Computed values

## MoSSe, sheet, +1% biaxial strain in its plane
rSCAN results
remark: doubtful
ionisation energy: 5.5 eV

## Si3C2Ge [Cm]
PET-OMat-S (machine-learned potential) results
atomic volume: 13 Å^3/atom

## Al2InSb3 [P3m1], uniaxial strain ε = +1% along [1-100]
PET-OMAD-S (machine-learned potential) results
strain energy per atom: 0.683 meV atom⁻¹
tension-positive uniaxial stress: 0.676 GPa

## aluminum orthotantalate [Pc], lattice fixed to that of ScTaO4
LDA results
frequency of the lowest Γ-point optical mode (negative values denote imaginary frequencies): 125.6 cm-1